Simulation summary

Crystal, Case, Method, Remark, Result
unsupported 2-cation-layer HfO₂ (001) slab cleaved from the monoclinic P21/c phase, no adsorbates, LDA on r2SCAN+rVV10 geometries, not checked against measurements; it may have no barrier to the lower form; only metastable, surface energy per unit area (mean of both faces) 2.17 J m⁻²; energy with respect to the bulk monoclinic (P21/c) phase 1783.8 meV per cation; magnitude of the vacuum potential step across the slab 0.05 eV
unsupported 6-cation-layer ZrO₂ (100) slab cleaved from the monoclinic P21/c phase, "oxygen replaced with nitrogen on both faces, 1 × (3 out, 2 in) per face per 28 Å² cell", LDA on r2SCAN+rVV10 geometries, not checked against measurements, "surface energy per unit area (mean of both faces, relative to the crystal and free NH3 and H2O at 0 K) 4.58 J m⁻²; E_rel w.r.t. bulk monoclinic P21/c, NH₃(g) and H₂O(g) at 0 K 1318.9 meV per cation; ΔE_rxn for the bare film reacting with NH₃ to release H₂O, per 3 O exchanged for 2 N (negative = exothermic) 4.771 eV; magnitude of the vacuum potential step across the slab 0.00 eV"